Computed values

Q: What does DFT-LDA give for Cl substituting for S in Zn2STe in R3m (1 in 7) (remark: doubtful: it includes the strain energy of another functional's geometry)?
A: The ΔE_sub is 1.03 eV.

Q: What does MEAM (force field) give for CoFe (001) in Imma (8.1 Å film)?
A: The surface energy is 2.46 J m⁻².

Task: estimate the DFT (PBEsol) result for FeCo3 (111) in Pm-3m (6.0 Å film).
Answer: surface energy 2.51 J m⁻²

Q: What does DFT (PBEsol) give for K2NiF4-type Sr2VO4 (001) (6.3 Å film)?
A: The vacuum work function is 1.77 eV.

Task: estimate the PBE+D3(BJ) result for HfSn3Se8 in P-3m1.
Answer: elastic stiffness constant C44 10.75 GPa and mixing energy relative to SnSe2 and HfSe2 in the P-3m1 structure 45.49 meV atom⁻¹

Q: What does DFT-LDA give for AlBNSb (11-20) in R3m (8.5 Å film)?
A: The vacuum work function is 4.43 eV.

Task: estimate the DFT (PBEsol) result for Ti2CrN3 (10-10) in P-3m1 (10.3 Å film) (remark: doubtful: the result may have an error that comes from the set-up or the analysis).
Answer: max. atomic spin moment m_s 1.579 μB

Q: What does HSE06@PBE give for quartz-type GeO2 (0001) (5.7 Å film)?
A: The electron affinity χ is 5.68 eV.

Task: estimate the DFT-LDA result for Ge2BiSbTe2Se3 in Cm (remark: doubtful: it includes the strain energy of another functional's geometry).
Answer: mixing energy relative to Ge2BiSbTe5 and Ge2BiSbSe5 in the Cm structure 3.650 meV atom⁻¹

Q: What does HSE06 hybrid DFT give for the (11-20) surface of MgCdZn2S4 in R3m (9.8 Å film)?
A: The calculated E_g is 3.43 eV.

Task: estimate the DFT (PBE) result for Co2Al5 in C2/m.
Answer: formation energy -0.29 eV per atom
Measurements on Co2Al5 (hexagonal, P63/mmc) find a formation enthalpy of -70 kcal/mol.

Task: estimate the DFT (PBE) result for Si substituting for In (site 1 of 5) in In5AlN6 in P3m1 (1 in 15).
Answer: calculated E_LUMO − E_HOMO 0.000 eV

Task: estimate the HSE06 hybrid DFT result for a two-dimensional crystal of GaScO3 in P3m1 (4 layers).
Answer: calculated E_g 0.00 eV

Task: estimate the DFT-LDA result for Sc5Si3 in P63/mcm.
Answer: average DOS within approximately ±0.4 eV of the Fermi level 0.730 states/eV per atom

Task: estimate the PBE+D3(BJ) result for a two-dimensional crystal of rhombohedral Sb2Se3 (3 layers).
Answer: electron affinity χ 4.92 eV
Experimentally, Sb2Se3 (Pnma) has an electron affinity of 4.15 eV.

Q: What does DFT-LDA give for MnFe in Pm-3m (remark: doubtful: it includes the strain energy of another functional's geometry)?
A: The formation energy is 0.11 eV per atom.

Task: estimate the DFT (PBE) result for Al replacing Ge (AlGe) (site 6 of 8) in SiGe2N4 in P1 (1 in 8) (remark: doubtful: it includes the strain energy of another functional's geometry).
Answer: ΔE_sub -1.01 eV

Task: estimate the DFT (PBE) result for a neutral vacancy on the As sublattice (VAs) in CsSr2AsCl2 in P-6m2 (24-atom cell) (remark: doubtful: a missing or small moment may come from starting with too little spin, or none).
Answer: total spin moment m_s of the cell 0.000 μB and max. atomic spin moment m_s 0.000 μB

Q: What does MACE-MPA-0 (machine-learned potential) give for Na2Te (010) in Pnma (9.6 Å film)?
A: The surface energy is 0.32 J m⁻².

Q: What does DFT-LDA give for zinc blende NbN (110) in F-43m (10.1 Å film)?
A: The vacuum work function is 4.44 eV.
In experiments on NbN (phase not stated), the work function is 3.92 eV.

Task: estimate the r2SCAN meta-GGA result for Li3TlTe3 in Pm-3m.
Answer: average DOS within approximately ±0.4 eV of the Fermi level 0.344 states/eV per atom

Q: What does DFT-LDA give for Zn5S3Se2 (11-20) in R3m (3.8 Å film)?
A: The mean nearest-neighbour (NN) spacing is 2.251 Å, the extent of the slab's atomic coordinates along the surface normal is 2.514 Å and the shortest interatomic distance is 2.212 Å.

Task: estimate the PBE+D3(BJ) result for a neutral Pt vacancy (site 1 of 5) in Pt5S4Se6 in P1 (30-atom cell) (remark: doubtful).
Answer: average DOS within approximately ±0.4 eV of the Fermi level 0.288 states/eV per atom

Task: estimate the r2SCAN meta-GGA result for VCrF6 in R-3.
Answer: volume 11.9 Å^3/atom